## orthorhombic CsPbBr3, (010) surface plane, 6.8-Å-thick slab
PBEsol results
surface energy: 0.19 J/m2